Computed values

- Ag2PbTiS2Se2 (C2): DFT-r2SCAN (remark: doubtful) mean electronic relative permittivity 9.718, long-wavelength refractive index (mean over directions) 3.117
- Au2CrO2 (P-3m1), +1% equibiaxial strain in (0001): HISS spin polarisation near the Fermi level 54.85 %, largest spin moment on one atom 2.624 μB, energy relative to the unstrained cell 2.369 meV/atom, mean in-plane stress, positive in tension 2.856 GPa
- CaMg2NAs (P4/mmm): SCAN+rVV10 mean electron effective mass 0.05 electron masses
- InGa3NAs3 (Pm): WC density of states within about 0.2 eV of the Fermi level 0.052 states/eV per atom